{"formula": "Al₂GeSiTe₆", "sg": "P-31m", "xc": "r2SCAN+rVV10", "calculated energy band gap [eV]": 0.00}
{"formula": "AlGeMn₂", "sg": "I4/mmm", "xc": "r2SCAN", "formation energy [eV atom⁻¹]": -0.21}
{"formula": "Ce2Co3P2N2", "sg": "I4mm", "xc": "r2SCAN+rVV10", "ρ_calc [g cm⁻³]": 7.60, "energy relative to competing phases [meV/atom]": 102, "atomization energy per atom [eV atom⁻¹]": 5.56, "Fermi-level density of states [per eV per atom]": 0.44}
{"formula": "As₃GeHf₂", "sg": "P-4m2", "xc": "r2SCAN+rVV10", "formation energy [eV atom⁻¹]": -0.82}
{"formula": "BaCuFeF6", "sg": "P-1", "xc": "r2SCAN+U", "ρ_calc [g cm⁻³]": 4.93, "energy relative to competing phases [meV/atom]": 48, "Fermi-level density of states [per eV per atom]": 0.16}
{"formula": "KFeF4", "sg": "Pnma", "xc": "r2SCAN+U", "ρ_calc [g cm⁻³]": 3.14, "energy relative to competing phases [meV/atom]": -15}
{"formula": "Ti2P4TeSe11", "sg": "P1", "xc": "r2SCANh", "volume [Å³/atom]": 28.1}
{"formula": "CO2", "sg": "P42/mnm", "xc": "r2SCAN", "magnetic moment per atom [μB per atom]": 0.00}
{"formula": "Ga₃P₄", "sg": "C2", "xc": "r2SCAN+rVV10", "formation energy [eV atom⁻¹]": -0.38}
{"formula": "CdGaAlS4", "sg": "I-4", "xc": "HSE06", "formation energy [eV atom⁻¹]": -0.97}
{"formula": "InO₃Sb", "sg": "P-43m", "xc": "r2SCAN+rVV10", "formation energy [eV atom⁻¹]": -1.60}
{"formula": "F₇SiV", "sg": "P-3", "xc": "r2SCAN+U+rVV10", "ρ_calc [g cm⁻³]": 2.67, "energy relative to competing phases [meV/atom]": 71}
{"formula": "Ag₄BaHf", "sg": "Cmmm", "xc": "r2SCAN", "ρ_calc [g cm⁻³]": 8.42, "energy relative to competing phases [meV/atom]": 99, "atomization energy per atom [eV atom⁻¹]": 3.40, "Fermi-level density of states [per eV per atom]": 0.51}
{"formula": "Ag₈F₃₂K₅Tb", "sg": "P422", "xc": "HSE06", "volume [Å³/atom]": 17.1}
{"formula": "YFe4Si2", "sg": "Pnnm", "case": "double counting: fixed, bands: r2scan, kelvin: 600", "xc": "r2SCAN+DMFT at 600 K with a fixed double counting", "magnetic-ion contribution to the states at the poorer edge of the DMFT gap (0 if there is no gap or a wide band sets it) [%]": 0.00}
{"formula": "CaGe₂O₆Sr(210)", "sg": "Pmn2₁", "xc": "r2SCAN", "γ_surf [J/m^2]": 0.99}